First-principles data

crystal & space group & system & functional & result \\
\hline
Ga$_2$AlN$_2$P & Imm2 & ε$_{biax}$ = +1.5% in the (100) plane & DFT (r2SCAN) & softest optical mode frequency at q = 0 (negative if unstable) 156.8 cm⁻¹ \\
Sr$_4$ZnIn & P4/mmm & - & AM05 & softest optical mode frequency at q = 0 (negative if unstable) 41.52 cm⁻¹ \\
CaAl$_2$Se$_4$ & Cccm & - & DFT (r2SCAN) & softest optical mode frequency at q = 0 (negative if unstable) 42.32 cm⁻¹ \\
Y$_6$Zn$_4$InGa & C2/m & - & DFT (PBEsol) & softest optical mode frequency at q = 0 (negative if unstable) 68.67 cm⁻¹ \\
LaY$_2$Cd & P4/mmm & - & DFT (PBEsol) & softest optical mode frequency at q = 0 (negative if unstable) 77.41 cm⁻¹ \\
Hf$_4$Nb$_4$ZnIn & Cmmm & - & DFT (PBEsol) & softest optical mode frequency at q = 0 (negative if unstable) 70.25 cm⁻¹ \\
ordered Hg$_{0.75}$Mg$_{0.25}$Se & R3m & - & PET-OMat-S (machine-learned potential) & softest optical mode frequency at q = 0 (negative if unstable) 20.17 cm⁻¹ \\
BSi$_2$Sb & I-42d & - & SevenNet-0 (machine-learned potential) & softest optical mode frequency at q = 0 (negative if unstable) 70.14 cm⁻¹ \\
ScZrRuCo & P4mm & - & optPBE-vdW & softest optical mode frequency at q = 0 (negative if unstable) 115.4 cm⁻¹ \\
La$_2$AuSb & P4/mmm & - & PET-OMat-S (machine-learned potential) & softest optical mode frequency at q = 0 (negative if unstable) 23.09 cm⁻¹ \\
K2YO6Cl & Fm-3m & - & DFT (r2SCAN) & softest optical mode frequency at q = 0 (negative if unstable) 172.0 cm⁻¹; average high-frequency dielectric constant 3.844; n$_∞$ (orientational average) 1.961; birefringence Δn (n$_e$ − n$_o$) 0.000 \\
SnWS4 & P-6m2 & - & rVV10 & softest optical mode frequency at q = 0 (negative if unstable) -40.45 cm⁻¹ \\